With r²SCAN+rVV10, we obtain for substitutional Ba on the W site in 2H-tungsten disulfide a Ba–S nearest-neighbour bond length for charge +1 of 2.62 Å and an off-center distance of the Ba dopant, charge state +1 of 0.99 Å.